a Ga2Al2BAs5(11-20) slab in R3m (slab thickness = 7.8 Å) was studied in HSE06, where its electron affinity χ equals 4.0 eV.
an Au5In2Sb2(11-20) slab in P-3m1 (slab thickness = 8.2 Å) was studied in HSE06 (remark: doubtful: the cells may differ in a second way, such as a distortion that only some of them made, so their differences needn't come from the stated change), where its E_vac − E_F equals 4.3 eV.
Va_Ga[0] (next to 4 N) in Ga3N2As in P6_3mc (48-atom supercell, referenced to the pure elements) was studied in PBEsol (remark: doubtful), where its energy of formation equals 1.5 eV.
a Na2AgPO4(100) slab in I-42m (slab thickness = 9.6 Å) was studied in PBEsol, where its ionization energy equals 4.7 eV.
Within r²SCAN, MgBe7C4 in P-43m is found to have an average electron effective mass of 0.29 mₑ.
an Y6PtZn5(010) slab in Cmmm (slab thickness = 7.4 Å) was studied in r²SCAN, where its γ_surf equals 1.2 J m⁻².
Within r²SCAN, the (11-20) facet of potassium hexafluoroosmate(V) in R-3 (slab thickness = 11.3 Å) is found to have an ionization energy of 7.9 eV.
Within r2SCAN0, monoclinic lanthanum monosilicate is found to have a computed largest gap near E_F of 7.218 eV and a computed ε(lowest unoccupied) − ε(highest occupied) of 7.218 eV. Experiment gives it an optical gap of 4.94 eV (undoped, indirect Tauc plot, diffuse reflectance).
Within LDA, a Ti2Ni3Cu3(10-10) slab in R32 (slab thickness = 9.8 Å) is found to have an E_vac − E_F of 4.3 eV.
Within HSE06, a L12-ordered CrPt3(311) slab (slab thickness = 5.8 Å) is found to have a density of states N(E) averaged over approximately E_F ± 0.2 eV of 0.456 states/eV per atom and a spin polarization around the Fermi energy of 19.92 %.
Within PBEsol, Sr substituting for Ti in B2 TiRu in Pm-3m (1 in 16) is found to have an energy of substitution of 4.8 eV.
Ti4Co5Ir3 in Pm was studied in HSE06 (remark: doubtful: it relaxed to a cell whose proportions differ from the given one's by over 8%), where its computed VBM–CBM gap equals 0.0 eV.